LAK on r2SCAN geometries gives an O atom (bonded to 3 In and 1 Zn; 3.79 Å from the defect) at interstitial H (charge +1; as a hydroxyl; nearest metals Zn at 2.2 Å, Zn at 2.3 Å, Zn at 2.4 Å, In at 2.8 Å and In at 2.9 Å) in In-Ga-Zn oxide (amorphous, 5:1:6 metal atomic ratio) (remark: such values missed their lab check; a learned potential made the glass) a ¹⁷O QCC (C_Q) of 3.07 MHz.

LAK on r2SCAN geometries predicts that an O atom (bonded to 1 In and 2 Ga at 1.84 to 2.14 Å) in In-Ga-Zn oxide (amorphous, 1:3:2 metal atomic ratio) (sample 7, generated by quenching, no defect introduced) (remark: such values missed their lab check; a learned potential made the glass) has a ¹⁷O QCC (C_Q) of 4.66 MHz.

DFT-r2SCAN predicts that an O atom (bonded to 2 In and 2 Zn; 3.13 Å from the defect) at an O vacancy (charge 0; the missing O was bonded to 1 In and 3 Zn; nearest metals Zn at 1.7 Å, Zn at 1.9 Å, In at 2.2 Å, Zn at 2.4 Å and Zn at 3.1 Å) in a-InZnO (In:Zn = 1:3) (remark: such values missed their lab check; a learned potential made the glass; it may ionize in a larger cell; the sign means little, as η is near 1) has a ¹⁷O QCC (C_Q) of 3.28 MHz and a quadrupole asymmetry parameter η of 0.95.

HSE06 on r2SCAN geometries gives an O atom (bonded to 1 In and 2 Ga; 2.95 Å from the defect) at an O vacancy holding one H (charge +1; as H on metal; the missing O was bonded to 2 Ga and 2 Zn; nearest metals Zn at 1.6 Å, Zn at 2.2 Å, Ga at 2.3 Å, Ga at 2.6 Å and Ga at 3.5 Å) in amorphous InGaZnO4 (cooled at 3 K/ps) (remark: such values missed their lab check; a learned potential made the glass) a ¹⁷O QCC (C_Q) of 5.93 MHz.

HSE06 on r2SCAN geometries predicts that an O atom (bonded to 3 In; 3.07 Å from the defect) (the lower in coupling of 2 such) at interstitial H (charge -1; as H on metal; nearest metals In at 1.9 Å, In at 2.0 Å, Ga at 3.0 Å, In at 3.1 Å and In at 3.4 Å) in a-InGaO (In:Ga = 3:1) (remark: such values missed their lab check; a learned potential made the glass; usually not the lowest form at this charge; includes a lasting rearrangement of the glass) has a ¹⁷O QCC (C_Q) of 5.09 MHz.

HSE06 on r2SCAN geometries gives an O atom (bonded to 4 In; 3.35 Å from the defect) at an O vacancy holding one H (charge -1; as H on metal; the missing O was bonded to 2 In and 2 Zn; nearest metals Zn at 1.8 Å, Zn at 1.9 Å, In at 2.1 Å, In at 2.5 Å and Zn at 3.6 Å) in amorphous In-Ga-Zn oxide (In:Ga:Zn = 4:2:3) (remark: such values missed their lab check; a learned potential made the glass; it may ionize in a larger cell; metals trap two of the electrons, and in HSE06 such forms are almost never as stable as charge +1) a ¹⁷O QCC (C_Q) of 3.21 MHz.

HSE06 on r2SCAN geometries gives an O atom (bonded to 4 Zn; to 1 In and 3 Zn without the defect; 3.79 Å from the defect) at an O vacancy (charge 0; the missing O was bonded to 3 In and 2 Zn; nearest metals In at 1.5 Å, Zn at 2.2 Å, Zn at 2.3 Å, In at 2.6 Å and In at 2.6 Å) in a-InZnO (In:Zn = 1:5) (remark: such values missed their lab check; a learned potential made the glass) a ¹⁷O QCC (C_Q) of 1.84 MHz.

DFT-r2SCAN gives an O atom (bonded to 2 In, 1 Ga and 2 Zn; 3.29 Å from the defect) at an O vacancy holding one H (charge -1; as H on metal; the missing O was bonded to 2 Ga and 1 Zn; nearest metals In at 1.8 Å, Zn at 2.1 Å, Ga at 2.7 Å, In at 3.0 Å and Ga at 3.1 Å) in In-Ga-Zn oxide (amorphous, 1:1:2 metal atomic ratio) (remark: such values missed their lab check; a learned potential made the glass; it may ionize in a larger cell; metals trap two of the electrons, and in HSE06 such forms are almost never as stable as charge +1) a ¹⁷O QCC (C_Q) of -1.42 MHz and a quadrupole asymmetry parameter η of 0.88.

HSE06 on r2SCAN geometries predicts that an O atom (bonded to 2 In and 2 Zn; 2.90 Å from the defect) at an O vacancy (charge 0; the missing O was bonded to 3 In; nearest metals In at 1.8 Å, In at 1.9 Å, In at 2.7 Å, Zn at 3.0 Å and Zn at 3.3 Å) in a-InZnO (In:Zn = 1:1) (remark: such values missed their lab check; a learned potential made the glass) has a ¹⁷O QCC (C_Q) of 2.41 MHz.

LAK on r2SCAN geometries gives an O atom (bonded to 1 In and 2 Ga; 3.92 Å from the defect) at interstitial H (charge -1; as H on metal; nearest metals Ga at 1.6 Å, In at 2.5 Å, Ga at 3.0 Å, Ga at 3.2 Å and Ga at 3.5 Å) in a-InGaO (In:Ga = 1:5) (remark: such values missed their lab check; a learned potential made the glass; usually not the lowest form at this charge) a ¹⁷O QCC (C_Q) of 5.92 MHz.

HSE06 on r2SCAN geometries predicts that an O atom (bonded to 3 In and 1 Ga at 1.86 to 2.37 Å) in In-Ga-Zn oxide (amorphous, 2:1:1 metal atomic ratio) (sample 4, generated by quenching, no defect introduced) (remark: such values missed their lab check; a learned potential made the glass; the sign means little, as η is near 1) has a ¹⁷O QCC (C_Q) of 1.77 MHz.

DFT-r2SCAN gives an O atom (of a hydroxyl; neighbours Ga at 1.92 Å (which has 5 O), In at 2.26 Å (6 O), In at 2.54 Å (6 O); H at 1.028 Å; 1.03 Å from the defect) at interstitial H (charge -1; as a hydroxyl; nearest metals Ga at 2.3 Å, Zn at 2.5 Å, Ga at 2.6 Å, In at 2.8 Å and In at 2.8 Å) in amorphous In-Ga-Zn oxide (In:Ga:Zn = 3:2:1) (remark: such values missed their lab check; a learned potential made the glass; metals trap two of the electrons, and in HSE06 such forms are almost never as stable as charge +1; includes a lasting rearrangement of the glass) a ¹⁷O QCC (C_Q) of 4.27 MHz and a quadrupole asymmetry parameter η of 0.20.

HSE06 on r2SCAN geometries gives an O atom (bonded to 2 In, 1 Ga and 1 Zn at 1.93 to 2.15 Å) in In-Ga-Zn oxide (amorphous, 2:2:1 metal atomic ratio) (sample 3, generated by quenching, no defect introduced) (remark: such values missed their lab check; a learned potential made the glass) a ¹⁷O QCC (C_Q) of 2.82 MHz.